Calculated properties

Ru diffusing along the Σ11 (113)[1-10] STGB of fcc Cu
functional: DFT (PBEsol)
remark: the same calculation in r2SCAN missed its lab check
migration barrier of the pair of substitutional Ru and a vacancy on Cu sites (along [1-10]): 0.71 eV
migration barrier of the pair of substitutional Ru and a vacancy on Cu sites (along [33-2]): 1.17 eV